free pair of neutral gallium atoms, lowest state found, referenced to the free atoms by scalar-relativistic LDA (remark: not checked against measurements) → two-body interaction energy at 0.6 Å separation 830.0 eV, two-body interaction energy at 0.7 Å separation 480.0 eV, two-body interaction energy at 0.8 Å separation 287.9 eV, two-body interaction energy at 0.9 Å separation 169.5 eV, two-body interaction energy at 1 Å separation 100.5 eV, two-body interaction energy at 1.1 Å separation 61.10 eV
an isolated pair of neutral Cl and Fe atoms, lowest electronic state found, relative to the separate atoms by scalar-relativistic LDA (remark: not checked against measurements) → two-body interaction energy at 1.8 Å separation -4.058 eV
Rh + In system (two neutral atoms in free space), lowest state found, referenced to the free atoms by scalar-relativistic r2SCAN (remark: not checked against measurements) → two-body interaction energy at 0.35 Å separation 8588.3 eV, two-body interaction energy at 0.4 Å separation 5901.5 eV, two-body interaction energy at 0.45 Å separation 4241.1 eV, two-body interaction energy at 0.5 Å separation 3147.2 eV, two-body interaction energy at 0.6 Å separation 1798.3 eV, two-body interaction energy at 0.7 Å separation 1026.4 eV
He + I system (two neutral atoms in free space), lowest state found, referenced to the free atoms by scalar-relativistic ωB97M-V (remark: not checked against measurements) → two-body interaction energy at 1.4 Å separation 6.465 eV, two-body interaction energy at 1.5 Å separation 4.675 eV, two-body interaction energy at 1.6 Å separation 3.387 eV, two-body interaction energy at 1.8 Å separation 1.771 eV, two-body interaction energy at 2 Å separation 0.910 eV, two-body interaction energy at 2.2 Å separation 0.454 eV
Ru + Cd system (two neutral atoms in free space), lowest state found, referenced to the free atoms by scalar-relativistic r2SCAN (remark: not checked against measurements) → two-body interaction energy at 0.35 Å separation 8357.1 eV, two-body interaction energy at 0.4 Å separation 5727.0 eV, two-body interaction energy at 0.45 Å separation 4094.8 eV, two-body interaction energy at 0.5 Å separation 3029.6 eV, two-body interaction energy at 0.6 Å separation 1733.1 eV, two-body interaction energy at 0.7 Å separation 999.9 eV
Ge + Re system (two neutral atoms in free space), lowest state found, referenced to the free atoms by scalar-relativistic MP2 (remark: not checked against measurements; lacks spin-orbit coupling, which matters here) → two-body interaction energy at 2 Å separation -1.136 eV, two-body interaction energy at 2.2 Å separation -1.848 eV
P + Ni system (two neutral atoms in free space), lowest state found, referenced to the free atoms by scalar-relativistic PBE0 (remark: not checked against measurements) → two-body interaction energy at 0.2 Å separation 8006.3 eV, two-body interaction energy at 0.25 Å separation 5042.9 eV, two-body interaction energy at 0.3 Å separation 3292.5 eV, two-body interaction energy at 0.35 Å separation 2228.2 eV, two-body interaction energy at 0.4 Å separation 1547.0 eV, two-body interaction energy at 0.45 Å separation 1103.8 eV
an isolated pair of neutral N and Ca atoms, lowest electronic state found, relative to the separate atoms by scalar-relativistic MP2 (remark: not checked against measurements) → two-body interaction energy at 1 Å separation 23.53 eV, two-body interaction energy at 1.1 Å separation 14.04 eV, two-body interaction energy at 1.2 Å separation 8.502 eV, two-body interaction energy at 1.3 Å separation 5.069 eV, two-body interaction energy at 1.4 Å separation 2.772 eV, two-body interaction energy at 1.5 Å separation 1.180 eV
Cr + Ge system (two neutral atoms in free space), lowest state found, referenced to the free atoms by scalar-relativistic r2SCAN (remark: not checked against measurements) → two-body interaction energy at 2 Å separation -0.699 eV, two-body interaction energy at 2.2 Å separation -1.284 eV
Nb + Ag system (two neutral atoms in free space), lowest state found, referenced to the free atoms by scalar-relativistic LDA (remark: not checked against measurements) → two-body interaction energy at 2.2 Å separation -1.510 eV, two-body interaction energy at 2.4 Å separation -2.106 eV
Sc + As system (two neutral atoms in free space), lowest state found, referenced to the free atoms by scalar-relativistic ωB97M-V (remark: not checked against measurements) → two-body interaction energy at 2 Å separation -1.010 eV, two-body interaction energy at 2.2 Å separation -1.772 eV
an isolated pair of neutral C and Ar atoms, lowest electronic state found, relative to the separate atoms by scalar-relativistic Hartree-Fock (remark: not checked against measurements) → two-body interaction energy at 0.1 Å separation 8162.1 eV, two-body interaction energy at 0.125 Å separation 5749.4 eV, two-body interaction energy at 0.15 Å separation 4266.9 eV, two-body interaction energy at 0.2 Å separation 2582.3 eV, two-body interaction energy at 0.25 Å separation 1663.6 eV, two-body interaction energy at 0.3 Å separation 1112.8 eV
an isolated pair of neutral Lu and W atoms, lowest electronic state found, relative to the separate atoms by scalar-relativistic LDA (remark: not checked against measurements; lacks spin-orbit coupling, which matters here) → two-body interaction energy at 1.8 Å separation 0.876 eV, two-body interaction energy at 2 Å separation -2.118 eV, two-body interaction energy at 2.2 Å separation -2.936 eV
an isolated pair of neutral Ba and Pt atoms, lowest electronic state found, relative to the separate atoms by scalar-relativistic MP2 (remark: not checked against measurements) → two-body interaction energy at 1.1 Å separation 213.2 eV
Ne + Al system (two neutral atoms in free space), lowest state found, referenced to the free atoms by scalar-relativistic CCSD(T) (remark: not checked against measurements) → two-body interaction energy at 2.6 Å separation 0.148 eV, two-body interaction energy at 2.8 Å separation 0.074 eV, two-body interaction energy at 3 Å separation 0.032 eV
Li + O system (two neutral atoms in free space), lowest state found, referenced to the free atoms by scalar-relativistic MP2 (remark: not checked against measurements) → two-body interaction energy at 0.05 Å separation 5099.1 eV, two-body interaction energy at 0.07 Å separation 3284.3 eV, two-body interaction energy at 0.1 Å separation 1996.5 eV, two-body interaction energy at 0.125 Å separation 1427.7 eV, two-body interaction energy at 0.15 Å separation 1063.1 eV, two-body interaction energy at 0.2 Å separation 631.5 eV
Li + Al system (two neutral atoms in free space), lowest state found, referenced to the free atoms by scalar-relativistic CCSD(T) (remark: not checked against measurements) → two-body interaction energy at 0.05 Å separation 8102.9 eV, two-body interaction energy at 0.07 Å separation 5202.8 eV, two-body interaction energy at 0.1 Å separation 3126.0 eV, two-body interaction energy at 0.125 Å separation 2205.8 eV, two-body interaction energy at 0.15 Å separation 1626.0 eV, two-body interaction energy at 0.2 Å separation 971.9 eV
S + Sn system (two neutral atoms in free space), lowest state found, referenced to the free atoms by scalar-relativistic ωB97M-V (remark: not checked against measurements) → two-body interaction energy at 0.6 Å separation 865.5 eV, two-body interaction energy at 0.7 Å separation 519.9 eV, two-body interaction energy at 0.8 Å separation 312.7 eV, two-body interaction energy at 0.9 Å separation 194.1 eV, two-body interaction energy at 1 Å separation 124.8 eV, two-body interaction energy at 1.1 Å separation 82.11 eV
an isolated pair of neutral F and In atoms, lowest electronic state found, relative to the separate atoms by scalar-relativistic LDA (remark: not checked against measurements) → two-body interaction energy at 0.2 Å separation 8180.1 eV, two-body interaction energy at 0.25 Å separation 5035.6 eV, two-body interaction energy at 0.3 Å separation 3295.4 eV, two-body interaction energy at 0.35 Å separation 2280.4 eV, two-body interaction energy at 0.4 Å separation 1641.7 eV, two-body interaction energy at 0.45 Å separation 1197.5 eV
P + Lu system (two neutral atoms in free space), lowest state found, referenced to the free atoms by scalar-relativistic MP2 (remark: not checked against measurements) → two-body interaction energy at 1 Å separation 118.9 eV, two-body interaction energy at 1.1 Å separation 75.02 eV, two-body interaction energy at 1.2 Å separation 47.31 eV, two-body interaction energy at 1.3 Å separation 30.04 eV, two-body interaction energy at 1.5 Å separation 12.18 eV, two-body interaction energy at 1.6 Å separation 7.155 eV
C + Ag system (two neutral atoms in free space), lowest state found, referenced to the free atoms by scalar-relativistic PBE0 (remark: not checked against measurements) → two-body interaction energy at 0.15 Å separation 9284.7 eV, two-body interaction energy at 0.2 Å separation 5467.3 eV, two-body interaction energy at 0.25 Å separation 3436.4 eV, two-body interaction energy at 0.3 Å separation 2248.5 eV, two-body interaction energy at 0.35 Å separation 1531.9 eV, two-body interaction energy at 0.4 Å separation 1085.3 eV
an isolated pair of neutral Zn and Hf atoms, lowest electronic state found, relative to the separate atoms by scalar-relativistic r2SCAN (remark: not checked against measurements) → two-body interaction energy at 0.8 Å separation 423.2 eV, two-body interaction energy at 0.9 Å separation 252.0 eV
Be + Ru system (two neutral atoms in free space), lowest state found, referenced to the free atoms by scalar-relativistic ωB97M-V (remark: not checked against measurements) → two-body interaction energy at 0.125 Å separation 8158.0 eV, two-body interaction energy at 0.15 Å separation 5899.5 eV, two-body interaction energy at 0.2 Å separation 3461.0 eV, two-body interaction energy at 0.25 Å separation 2244.5 eV, two-body interaction energy at 0.3 Å separation 1509.9 eV, two-body interaction energy at 0.35 Å separation 1034.5 eV
K + La system (two neutral atoms in free space), lowest state found, referenced to the free atoms by scalar-relativistic MP2 (remark: not checked against measurements) → two-body interaction energy at 0.45 Å separation 2440.0 eV, two-body interaction energy at 0.5 Å separation 1817.9 eV, two-body interaction energy at 0.6 Å separation 1027.6 eV, two-body interaction energy at 0.7 Å separation 617.2 eV, two-body interaction energy at 0.8 Å separation 397.2 eV, two-body interaction energy at 0.9 Å separation 267.8 eV